Calculated properties

With r²SCAN, we obtain for Sr3Mn2Sn7 [No. 65] a d_NN(Mn–Sn) of 2.68 angstrom and a d_NN(Sr–Sn) of 3.39 angstrom.
With r2SCAN+rVV10, we obtain for Rb3Bi2SbTe6 [C2/m] a d_NN(Sb–Te) of 3.10 angstrom, a d_NN(Bi–Te) of 3.16 angstrom and a d_NN(Rb–Te) of 3.62 angstrom.
Calculations on CaMg8Cu4 [No. 139] with r²SCAN yield a nearest-neighbour Cu–Cu distance of 2.69 angstrom, a d_NN(Mg–Cu) of 2.75 angstrom and a d_NN(Ca–Mg) of 3.25 angstrom.
Calculations on Y3PtAl3Si2 [No. 189] with r²SCAN yield a d_NN(Pt–Al) of 2.66 angstrom, a d_NN(Al–Si) of 2.70 angstrom and a d_NN(Y–Pt) of 2.88 angstrom.
With r²SCAN, we obtain for NaBaY(BO3)2 [R-3] a d_NN(B–O) of 1.37 angstrom, a d_NN(Y–O) of 2.23 angstrom, a d_NN(Na–O) of 2.39 angstrom and a d_NN(Ba–O) of 2.82 angstrom.
With r2SCAN+U, we obtain for CaLaMn2O6 [No. 31] a d_NN(Mn–O) of 1.94 angstrom, a d_NN(Ca–O) of 2.38 angstrom and a d_NN(La–O) of 2.42 angstrom.
With r²SCAN, we obtain for TlSe-type KInS2 a d_NN(In–S) of 2.50 angstrom and a d_NN(K–S) of 3.36 angstrom.
With r²SCAN, we obtain for YPd2Zn9 [No. 141] a nearest-neighbour Zn–Zn distance of 2.52 angstrom, a d_NN(Pd–Zn) of 2.59 angstrom and a d_NN(Y–Zn) of 3.24 angstrom.
Calculations on FeAl2F9 [No. 164] with r2SCAN+U yield a d_NN(Al–F) of 1.80 angstrom and a d_NN(Fe–F) of 1.92 angstrom.
With r²SCAN, we obtain for TbCo2Ge2 [No. 139] a d_NN(Co–Ge) of 2.32 angstrom and a d_NN(Tb–Ge) of 3.11 angstrom.
Calculations on CsAlF4 [No. 62] with r²SCAN yield a d_NN(Al–F) of 1.75 angstrom and a d_NN(Cs–F) of 2.93 angstrom.
Calculations on Ag2Au2Ga3 [C2/m] with r²SCAN yield a nearest-neighbour Ga–Ga distance of 2.54 angstrom, a d_NN(Au–Ga) of 2.57 angstrom and a d_NN(Ag–Ga) of 2.78 angstrom.